| crystal | space group | system | method | specific surface energy [J/m^2] |
|---|---|---|---|---|
| W2MnB2 | P4/mbm | (201) surface, ending in B over W | r²SCAN | 3.14 |